Computed values

We ran HSE06 hybrid DFT on Ta on Ti's site in rhombohedral BaTiO3 (R3m) (remark: this method missed its lab check on levels) and found that its emission width at 300 K (hole capture at charge 0) is 0.64 eV.
We ran HSE06 hybrid DFT on an antimony-for-magnesium substitution (Sb(Mg)) in MgZnSe2 (P-4m2) (ordered alloy) and found that its emission width at 300 K (hole capture at charge 0) is 0.48 eV.
We ran DD-RSH-CAM on a tantalum-for-silicon substitution (Ta(Si)) in zinc blende GeSi (F-43m) and found that its emission width at 300 K (hole capture at charge -1) is 0.18 eV.
When a bismuth atom occupying an aluminum lattice site in normal spinel MgAl2O4 is calculated with HSE06 hybrid DFT (remark: a charge may not be stable), the emission width at 300 K (electron capture at charge +1) is 0.78 eV.
We ran HSE06 hybrid DFT on an iodine-for-phosphorus substitution (I(P)) in 3C-GaP (remark: a charge may not be stable) and found that its emission width at 300 K (hole capture at charge +1) is 0.35 eV.
When interstitial Mn in zinc-blende ZnS (F-43m) is calculated with DD-RSH-CAM (remark: a lower state may be missing; this method missed its lab check on levels), the emission width at 300 K (hole capture at charge +1) is 0.59 eV.
We ran DD-RSH-CAM on a rhodium-for-strontium substitution (Rh(Sr)) in cubic SrTiO3 (Pm-3m) (remark: a charge may not be stable) and found that its emission width at 300 K (hole capture at charge 0) is 0.78 eV.
We ran DD-RSH-CAM on a rhodium-for-boron substitution (Rh(B)) in BN (F-43m) and found that its emission width at 300 K (hole capture at charge -1) is 0.58 eV.